1. CuAlSeS (Cc): DFT-r2SCAN compression modulus 79 GPa
2. Mo₂AsP₂ (Cm, #8): PET-MAD-S 1.6 (machine-learned potential) compression modulus 159 GPa
3. HfS3 (P21/m): rev-vdW-DF2 compression modulus 44 GPa
4. Cu₂ZnCdGa₂S₆ (P1, #1): DFT-HSE06 compression modulus 72 GPa
5. Cs2LiSb (Cmcm): PET-OMat-S (machine-learned potential) compression modulus 11 GPa
6. Nb₂Rh₉Zn (P4/mmm, #123): DFT-HSE06 compression modulus 260 GPa
7. MgYSc₄ (P4/mmm, #123): PET-OMat-S (machine-learned potential) compression modulus 46 GPa
8. Rh₅Zn₄Si (P4/mmm, #123): SevenNet-0 (machine-learned potential) compression modulus 194 GPa